{"compound": "tetragonal AgInSe2(101) deposited on tetragonal AgInS2(101)", "method": "r2SCAN+rVV10 with HSE06 band edges", "valence band discontinuity ΔEv (positive if higher in AgInSe2) [eV]": 0.358, "conduction band discontinuity ΔEc (positive if higher in AgInSe2) [eV]": -0.213}